Calculated properties

With r²SCAN, we obtain for SrGa2O4 (Pmmn) a formation energy of -2.39 eV per atom. Calculations on calcite calcium carbonate (R-3c) (temperature: 300) with r²SCAN yield a lattice thermal conductivity along c at 300 K by the Boltzmann equation in r2SCAN of 2.94 W/(m K). In the lab, CaCO3 (R-3c) shows a thermal conductivity of 5.52 W/(m K) (along c, 273 K). Calculations on a Ga12Zn5O2N14(310) slab (Pm) with r²SCAN yield a surface energy of 1.61 J/m². Calculations on lead metaniobate (R3m) (nonmagnetic calculation) with r2SCAN+rVV10 yield a calculated band gap of 2.88 eV.